Computed values

crystal, symmetry, system, functional, remark, ΔEf [eV]
trigonal W4S7Te, "P3m1, no. 156", "neutral S vacancy defect (VS) (site 3 of 7), 36-atom cell, chemical potentials of the pure elements", PBE+D3(BJ), -, 3.61
InAlO3, R32, "neutral In vacancy, 40-atom cell, from the pure elements", WC, doubtful: it includes the strain energy of another functional's geometry, 7.29